{"compound": "Ba2Rh", "space_group": "P42/mnm", "system": "(001) surface, 11.4 Å film", "method": "r2SCAN+SOC", "surface energy per unit area [J/m^2]": 0.51}
{"compound": "InAl5P2Sb4", "space_group": "P1", "system": "neutral P-on-Al antisite (site 5 of 5), 36-atom cell, from the pure elements", "method": "MACE-MPA-0 (machine-learned potential)", "E_f [eV]": 1.62}
{"compound": "Mg2Co3Ga", "system": "(10-10) film, about 8 Å thick (on the ordered crystal's own axes), with Cu for the outermost Co", "method": "r²SCAN", "magnetic moment per atom [Bohr magnetons per atom]": 0.60}
{"compound": "CsKAgSb", "space_group": "#40", "system": "(110) facet, 7.7 Å thick", "method": "HISS", "computed band-gap energy [eV]": 0.00}
{"compound": "Bi4AlGa3O12", "space_group": "#3", "method": "HSE06", "computed band-gap energy [eV]": 3.23}
{"compound": "Nb2W2S3Se5", "space_group": "#6", "system": "neutral sulfur-on-selenium antisite defect (S_Se) (site 5 of 5), 24-atom supercell", "method": "HSE06+D3(BJ)", "density of states N(E) averaged over approximately E_F ± 0.4 eV [states/eV per atom]": 0.299}
{"compound": "Lu4C3", "space_group": "I-43d", "method": "AM05", "remark": "doubtful: it includes the strain energy of another functional's geometry", "E_f [eV atom⁻¹]": -0.38}
{"compound": "Ti8AgPdZn2", "space_group": "I4/mmm", "method": "HSE06", "density of states N(E) averaged over approximately E_F ± 0.4 eV [states/eV per atom]": 0.429, "enthalpy of mixing ΔH_mix from the P4/mmm end members Ti4AgZn and Ti4PdZn [meV atom⁻¹]": 4.627}
{"compound": "Li2CaGe", "space_group": "Fm-3m", "system": "(110) surface, 13.9 Å film", "method": "SCAN+rVV10", "remark": "doubtful", "electron work function [eV]": 2.94}
{"compound": "Hf3ZrBi2As2", "space_group": "#156", "system": "(11-20) facet, 3.9 Å thick", "method": "r²SCAN", "electron work function [eV]": 4.45}
{"compound": "Pd5Ag2", "space_group": "C2/c", "system": "(110) surface, 9.0 Å film", "method": "HISS", "electron work function [eV]": 4.66}
{"compound": "Au6CuSn12", "space_group": "R-3", "method": "HSE06", "remark": "doubtful: it includes the strain energy of another functional's geometry", "E_f [eV atom⁻¹]": -0.04}
{"compound": "anti-Th3P4-type Gd4Sb3", "system": "strontium on the gadolinium site (Sr_Gd), substitution level 1/16", "method": "LDA", "density of states N(E) averaged over approximately E_F ± 0.4 eV [states/eV per atom]": 3.029, "spin polarisation near the Fermi level [%]": -73.23, "M_tot per cell [μ_B]": 108.3, "highest spin moment of any atom [μ_B]": 7.018}
{"compound": "Fe4CoGa", "space_group": "#123", "method": "r²SCAN", "a-axis length [Å]": 2.955, "unit cell dimension c [Å]": 8.191, "crystal density [g/cm3]": 8.171, "mean nearest-neighbour (NN) spacing [Å]": 2.492, "shortest interatomic distance [Å]": 2.488}
{"compound": "CoCNO2H5Cl2", "space_group": "#15", "system": "neutral missing nitrogen atom (v_N), 48-atom supercell", "method": "r²SCAN", "M_tot per cell [μ_B]": 11, "highest spin moment of any atom [μ_B]": 2.537}
{"compound": "Ti6AuAs2", "space_group": "#189", "system": "(10-10) facet, 18.2 Å thick", "method": "HSE06", "remark": "doubtful: it includes the strain energy of another functional's geometry", "surface energy per unit area [J/m^2]": 2.09}